Simulation summary

With rev-vdW-DF2, we obtain for the niobium molybdenum sulfide NbMo3S8 [R3m] (remark: doubtful: it includes the strain energy of another functional's geometry) an energy of mixing from MoS2 and NbS2 in the R3m structure of -1.452 meV/atom.